Simulation summary

the gas-phase dissociative electron attachment e⁻ + TaO2Br → TaOBr + O⁻ / CCSD(T)//ωB97X-D3(BJ) (remark: not checked against measurements; a ground state's spin is unsure) / thermochemical threshold energy at 0 K: 5.65 eV
electron-induced loss of a singly charged fluorine cation from gas-phase SiF(NH3) leaving neutral Si(NH3) and 2 free electrons / B2GP-PLYP-D3(BJ)//ωB97X-D3(BJ) (remark: not checked against measurements) / thermochemical threshold energy at 0 K: 23.23 eV
the gas-phase dissociative electron attachment e⁻ + GeH(OMe)2 → GeH(OMe)⁻ + OCH3 / PBE0-D3(BJ)//ωB97X-D3(BJ) (remark: not checked against measurements) / thermochemical threshold energy at 0 K: 1.38 eV
electron-induced heterolytic dissociation Mo(CO)4(PH3) → Mo(CO)3(PH3)⁻ + CO⁺ in the gas phase / r²SCAN-D4//ωB97X-D3(BJ) (remark: not checked against measurements) / thermochemical threshold energy at 0 K: 14.27 eV
gas-phase dissociative ionization e⁻ + Mo(NtBu)2F2 → Mo(NtBu)F2⁺ + NtBu + 2 e⁻ / PBE0-D3(BJ)//ωB97X-D3(BJ) (remark: not checked against measurements; the double hybrid and the other functionals disagree) / thermochemical threshold energy at 0 K: 12.26 eV
gas-phase electron-impact dissociative ionization e + ZrCl(NH2)3 → ZrCl(NH2)2⁺ + NH2 + 2e / B2GP-PLYP-D3(BJ)//ωB97X-D3(BJ) (remark: not checked against measurements) / thermochemical threshold energy at 0 K: 10.69 eV
the gas-phase ion-pair formation e⁻ + GaMe(NEt2) → GaMe⁺ + NEt2⁻ + e⁻ / ωB97M-V//ωB97X-D3(BJ) (remark: not checked against measurements) / thermochemical threshold energy at 0 K: 8.58 eV
the gas-phase dissociative electron attachment e⁻ + GaMe(SMe) → Ga(SMe)⁻ + CH3 / CCSD(T)//ωB97X-D3(BJ) (remark: not checked against measurements) / thermochemical threshold energy at 0 K: 0.83 eV